First-principles data

With hybrid DFT (HSE06), we obtain for trigonal CoMgK2H6 [P-3m1, #164] (at a pressure of 10 GPa) a computed band gap of 0.00 eV.